Simulation summary

formula  symmetry  system  theory  remark  result
CoAl7  Pmmm  +1% biaxial strain in the (001) plane  DFT (PBEsol)  -  mean density of states in a window of roughly ±0.2 eV centred on EF 0.360 states/eV per atom; total energy per atom referenced to zero strain 1.800 meV/atom; half-trace of the in-plane stress tensor (compression negative) 1.921 GPa
trigonal RuNiCu  P3m1  -  r2SCAN meta-GGA  -  mean density of states in a window of roughly ±0.2 eV centred on EF 1.114 states/eV per atom; avg. Fermi velocity vF 3.143 10⁵ m/s
HfRuN2  P-3m1  -  r2SCAN meta-GGA  -  mean density of states in a window of roughly ±0.2 eV centred on EF 0.414 states/eV per atom
hexagonal Cr3Mn3Ir2  P-6m2  -  r2SCAN+rVV10  -  mean density of states in a window of roughly ±0.2 eV centred on EF 1.196 states/eV per atom
orthorhombic HfTa2Nb2C5  Imm2  +1% isotropic strain within the (001) plane  DFT (PBE)  -  mean density of states in a window of roughly ±0.2 eV centred on EF 0.302 states/eV per atom; total energy per atom referenced to zero strain 4.162 meV/atom; half-trace of the in-plane stress tensor (compression negative) 6.193 GPa
tetragonal SrMn2ZrO6  P4/mmm  pressure: 12 GPa  PW91+U  -  mean density of states in a window of roughly ±0.2 eV centred on EF 0.151 states/eV per atom; spin polarization near EF 38.61 %; largest on-site spin moment 3.750 Bohr magnetons
trigonal TaTiMoP3  P3m1  -  DFT (PBEsol)  -  mean density of states in a window of roughly ±0.2 eV centred on EF 0.383 states/eV per atom; isotropically averaged Drude plasma energy 1.966 eV; ab-plane unscreened plasma frequency 1.739 eV; ħω_p,c 2.355 eV; directionally averaged resistivity–mean free path product 30.28 10⁻¹⁶ Ω m²; basal-plane ρλ 37.65 10⁻¹⁶ Ω m²
tetragonal LiAg2Al2  P4/nmm  -  DFT (PBE)  doubtful  mean density of states in a window of roughly ±0.2 eV centred on EF 0.396 states/eV per atom
rhombohedral NaMoSO  R3m  +1% isotropic strain within the (0001) plane  r2SCAN+D3(BJ)-ATM  -  mean density of states in a window of roughly ±0.2 eV centred on EF 0.402 states/eV per atom; avg. Fermi velocity vF 4.672 10⁵ m/s; total energy per atom referenced to zero strain 1.816 meV/atom; half-trace of the in-plane stress tensor (compression negative) 2.146 GPa
orthorhombic WAl3N2  Imm2  -  DFT (PBEsol)  -  mean density of states in a window of roughly ±0.2 eV centred on EF 0.443 states/eV per atom
Pt4Pd2Si3  Amm2  +1.12% shear strain between [010] and [100]  DFT (PBE)  -  mean density of states in a window of roughly ±0.2 eV centred on EF 0.232 states/eV per atom; total energy per atom referenced to zero strain 0.471 meV/atom; shear stress σs 0.922 GPa
orthorhombic HfSnS4  Cmmm  pressure: 0.5 GPa  DFT (PBEsol)  -  mean density of states in a window of roughly ±0.2 eV centred on EF 0.105 states/eV per atom
hexagonal BaAlGe  P-6m2  +2.25% biaxial strain in (0001), no Poisson relaxation  DFT (PBE)  -  mean density of states in a window of roughly ±0.2 eV centred on EF 0.565 states/eV per atom; avg. Fermi velocity vF 4.680 10⁵ m/s; total energy per atom referenced to zero strain 10.12 meV/atom; half-trace of the in-plane stress tensor (compression negative) 2.398 GPa
tetragonal TeMoO6  P4/mmm  -  DFT (PBEsol)  doubtful  mean density of states in a window of roughly ±0.2 eV centred on EF 0.166 states/eV per atom
hexagonal TaP  P-6m2  -  rSCAN  -  mean density of states in a window of roughly ±0.2 eV centred on EF 0.145 states/eV per atom
VNbC2  P-6m2  at 15 GPa  WC  -  mean density of states in a window of roughly ±0.2 eV centred on EF 0.810 states/eV per atom; avg. Fermi velocity vF 2.930 10⁵ m/s; spin polarization near EF -0.39 %; largest on-site spin moment 0.352 Bohr magnetons